First-principles data

B8 BaO by r²SCAN → Frohlich binding (hole) 164 meV, Frohlich binding (electron) 124 meV
Mg2CdTe3 (Cc) by r²SCAN → Frohlich binding (hole) 31 meV, Frohlich binding (electron) 14 meV
3C-SiC by r²SCAN → Frohlich binding (hole) 63 meV, Frohlich binding (electron) 37 meV
β-Si3N4 (P63/m) by r²SCAN → Frohlich binding (hole) 166 meV, Frohlich binding (electron) 127 meV
In3AlSb4 (I-42m) by r²SCAN → Frohlich binding (hole) 3 meV, Frohlich binding (electron) 1 meV
otavite (CdCO3) by r²SCAN → Frohlich binding (hole) 257 meV, Frohlich binding (electron) 145 meV
Ag2CdSiTeS3 (Cm) by r²SCAN → Frohlich binding (hole) 30 meV, Frohlich binding (electron) 14 meV
KNdPdO3 (C2/m) by r²SCAN → Frohlich binding (hole) 243 meV, Frohlich binding (electron) 109 meV